{"compound": "Fe2PtPd", "space_group": "P2/m", "system": "Ni substituting for Pt, 1 in 8", "method": "HSE06", "remark": "doubtful: the cells may be in different spin or electronic states, so their differences needn't come from the stated change", "density of states within about 0.4 eV of the Fermi energy [states/eV per atom]": 0.296, "spin polarization near EF [%]": -39.92, "total magnetization of the cell [μB]": 59.24, "largest atomic spin magnetic moment [μB]": 3.605}
{"compound": "tetragonal Ba₄Mg₅La", "space_group": "P4/mmm", "method": "r2SCAN", "remark": "doubtful", "density of states within about 0.2 eV of the Fermi energy [states/eV per atom]": 0.965}
{"compound": "tetragonal Ni₄Cu", "space_group": "I4/m", "system": "(110) facet, 3.9-Å-thick slab", "method": "r2SCAN", "density of states within about 0.2 eV of the Fermi energy [states/eV per atom]": 1.095, "spin polarization near EF [%]": -71.71, "largest atomic spin magnetic moment [μB]": 0.904}
{"compound": "KNaTaNbO6", "space_group": "Pmmm", "method": "r2SCAN", "volume [Å^3/atom]": 12.5}
{"compound": "MgAl2GeO6", "space_group": "C2/c", "system": "(100) surface, 7.9 Å film", "method": "HISS", "calculated band gap Eg [eV]": 5.86}
{"compound": "ZnIn2SiO6", "space_group": "R-3", "system": "Sn substituting for Si, 1 in 4", "method": "PBEsol", "substitutional energy [eV]": 3.73}
{"compound": "HfTaNb₂S₈", "system": "Se replacing S (next to 2 Nb and 1 Ta) in a sheet, on 1 of 24 sublattice sites", "method": "r2SCAN", "workfunction [eV]": 5.59}
{"compound": "monoclinic Zr₄CO", "space_group": "P2/m", "method": "r2SCAN", "a-axis length [angstrom]": 5.301, "lattice parameter b [angstrom]": 3.318, "c-axis lattice parameter [angstrom]": 5.691, "mass density [g/cc]": 6.518, "mean nearest-neighbour distance [angstrom]": 2.291, "average nearest-neighbor distance around O (CN = 6) [angstrom]": 2.328}